r2SCAN+rVV10 predicts that Ni_5 on bare wz-ZnO(10-10) (most stable cluster geometry obtained, surface reaction not included) (remark: this method missed its lab check; rests on an intact structure that is metastable against reacting with the surface) has an E_3 + E_2 − EN (adsorbed clusters, N the total number of atoms) of 1.23 eV.